r2SCAN meta-GGA predicts that an O atom (bonded to 2 In and 1 Ga; 3.63 Å from the defect) at an O vacancy (charge +2; the missing O was bonded to 2 In and 1 Zn; nearest metals In at 2.5 Å, Zn at 2.6 Å, In at 2.7 Å, Ga at 3.3 Å and Ga at 3.6 Å) in low-density amorphous structure of InGaZnO₄ at 4.75 grams per cubic centimetre (remark: not checked against measurements; a learned potential made the glass; the structure isn't a minimum in HSE06; includes a lasting rearrangement of the glass; without the cell's charged background, about 0.2 eV higher per unit of positive charge; with the core hole its sign may differ) has a ΔE_B(O 1s, initial state) with respect to the pristine-film O average of -0.33 eV and a change in the atom's initial-state O 1s binding energy on introducing the defect of 0.01 eV.

r2SCAN meta-GGA predicts that an O atom (bonded to 1 In, 1 Ga and 1 Zn; 3.32 Å from the defect) at an O vacancy (charge +2; the missing O was bonded to 2 Ga and 1 Zn; nearest metals Ga at 2.1 Å, Zn at 2.4 Å, Zn at 3.1 Å, Ga at 3.2 Å and Zn at 3.5 Å) in amorphous multicomponent oxide with In, Ga and Zn cations in a mole ratio of 1:1:2 (remark: not checked against measurements; a learned potential made the glass; without the cell's charged background, about 0.2 eV higher per unit of positive charge; with the core hole its sign may differ) has a ΔE_B(O 1s, initial state) with respect to the pristine-film O average of -0.07 eV and a change in the atom's initial-state O 1s binding energy on introducing the defect of 0.13 eV.

r2SCAN meta-GGA gives an O atom (bonded to 3 In and 1 Zn; 3.88 Å from the defect) at an O vacancy holding one H (charge -1; as H on metal; the missing O was bonded to 2 In and 1 Ga; nearest metals Ga at 1.8 Å, In at 2.2 Å, In at 2.4 Å, Ga at 3.4 Å and Zn at 3.5 Å) in amorphous In-Ga-Zn oxide (In:Ga:Zn = 3:1:2) (remark: not checked against measurements; a learned potential made the glass; it may ionize in a larger cell; metals trap two of the electrons, and in HSE06 such forms are almost never as stable as charge +1; without the cell's charged background, about 0.2 eV higher per unit of positive charge; with the core hole its sign may differ) a ΔE_B(O 1s, initial state) with respect to the pristine-film O average of 0.00 eV and a change in the atom's initial-state O 1s binding energy on introducing the defect of -0.38 eV.

r2SCAN meta-GGA predicts that an O atom (bonded to 2 In and 2 Zn; 2.88 Å from the defect) at an O vacancy holding one H (charge -1; as H on metal; the missing O was bonded to 2 In and 1 Ga; nearest metals In at 1.9 Å, Ga at 2.1 Å, In at 2.3 Å, Zn at 2.7 Å and Zn at 3.2 Å) in amorphous multicomponent oxide with In, Ga and Zn cations in a mole ratio of 2:1:1 (remark: not checked against measurements; a learned potential made the glass; it may ionize in a larger cell; metals trap two of the electrons, and in HSE06 such forms are almost never as stable as charge +1; without the cell's charged background, about 0.2 eV higher per unit of positive charge; with the core hole its sign may differ) has a ΔE_B(O 1s, initial state) with respect to the pristine-film O average of 0.23 eV and a change in the atom's initial-state O 1s binding energy on introducing the defect of 0.01 eV.

r2SCAN meta-GGA predicts that an O atom (bonded to 3 In and 1 Ga; 2.55 Å from the defect) at interstitial H (charge -1; as a hydroxyl; nearest metals Ga at 2.4 Å, In at 2.6 Å, In at 2.7 Å, In at 2.8 Å and In at 3.2 Å) in amorphous multicomponent oxide with In, Ga and Zn cations in a mole ratio of 4:1:1 (remark: not checked against measurements; a learned potential made the glass; metals trap two of the electrons, and in HSE06 such forms are almost never as stable as charge +1; includes a lasting rearrangement of the glass; without the cell's charged background, about 0.2 eV higher per unit of positive charge; with the core hole its sign may differ) has a ΔE_B(O 1s, initial state) with respect to the pristine-film O average of 0.22 eV and a change in the atom's initial-state O 1s binding energy on introducing the defect of -0.09 eV.

r2SCAN meta-GGA gives an O atom (bonded to 1 In, 1 Ga and 2 Zn; 3.04 Å from the defect) at an O vacancy holding one H (charge -1; as H on metal; the missing O was bonded to 1 Ga and 3 Zn; nearest metals Ga at 1.6 Å, Zn at 1.6 Å, Ga at 2.0 Å, Ga at 3.2 Å and Ga at 3.3 Å) in amorphous In-Ga-Zn oxide (In:Ga:Zn = 1:3:2) (remark: not checked against measurements; a learned potential made the glass; it may ionize in a larger cell; metals trap two of the electrons, and in HSE06 such forms are almost never as stable as charge +1; without the cell's charged background, about 0.2 eV higher per unit of positive charge; with the core hole its sign may differ) a ΔE_B(O 1s, initial state) with respect to the pristine-film O average of -0.14 eV and a change in the atom's initial-state O 1s binding energy on introducing the defect of 0.04 eV.

r2SCAN meta-GGA gives an O atom (of a hydroxyl; neighbours Zn at 2.10 Å (which has 4 O), In at 2.16 Å (6 O), In at 2.25 Å (6 O); H at 0.989 Å; 0.99 Å from the defect) at interstitial H (charge +1; as a hydroxyl; nearest metals Zn at 2.4 Å, Zn at 2.5 Å, Ga at 2.6 Å, In at 2.7 Å and In at 2.8 Å) in amorphous multicomponent oxide with In, Ga and Zn cations in a mole ratio of 4:2:3 (remark: not checked against measurements; a learned potential made the glass; without the cell's charged background, about 0.2 eV higher per unit of positive charge; with the core hole its sign may differ) a ΔE_B(O 1s, initial state) with respect to the pristine-film O average of 0.65 eV and a change in the atom's initial-state O 1s binding energy on introducing the defect of 0.98 eV.

r2SCAN meta-GGA predicts that an O atom (bonded to 4 Zn; to 3 Zn without the defect; 3.47 Å from the defect) at interstitial H (charge +1; as a hydroxyl; nearest metals Zn at 2.5 Å, Zn at 2.5 Å, In at 2.7 Å, Ga at 2.9 Å and Zn at 3.0 Å) in amorphous multicomponent oxide with In, Ga and Zn cations in a mole ratio of 1:3:6 (remark: not checked against measurements; a learned potential made the glass; the structure isn't a minimum in HSE06; without the cell's charged background, about 0.2 eV higher per unit of positive charge; with the core hole its sign may differ) has a ΔE_B(O 1s, initial state) with respect to the pristine-film O average of -0.20 eV and a change in the atom's initial-state O 1s binding energy on introducing the defect of 0.12 eV.

r2SCAN meta-GGA gives an O atom (bonded to 2 In and 2 Zn; 3.46 Å from the defect) at an O vacancy (charge 0; the missing O was bonded to 2 In and 2 Zn; nearest metals Zn at 1.7 Å, Zn at 1.8 Å, In at 2.4 Å, In at 2.7 Å and Zn at 2.7 Å) in amorphous multicomponent oxide with In, Ga and Zn cations in a mole ratio of 5:1:3 (remark: not checked against measurements; a learned potential made the glass; with the core hole its sign may differ) a ΔE_B(O 1s, initial state) with respect to the pristine-film O average of 0.01 eV and a change in the atom's initial-state O 1s binding energy on introducing the defect of -0.10 eV.

r2SCAN meta-GGA predicts that an O atom (bonded to 4 In; 3.44 Å from the defect) at an O vacancy holding one H (charge +1; as H on metal; the missing O was bonded to 3 In; nearest metals In at 1.8 Å, In at 2.1 Å, In at 3.5 Å, In at 3.6 Å and In at 3.6 Å) in amorphous indium-zinc oxide (2:1 In:Zn) (remark: not checked against measurements; a learned potential made the glass; includes a lasting rearrangement of the glass; without the cell's charged background, about 0.2 eV higher per unit of positive charge; with the core hole its sign may differ) has a ΔE_B(O 1s, initial state) with respect to the pristine-film O average of 0.11 eV and a change in the atom's initial-state O 1s binding energy on introducing the defect of -0.01 eV.